[GGA-PBEsol] tantalum sulfide TaS2, nanosheet: work function = 5.96 eV
[PBE0] tetragonal ordered Cd0.8Hg0.2S [I-4m2]: calculated band gap = 2.18 eV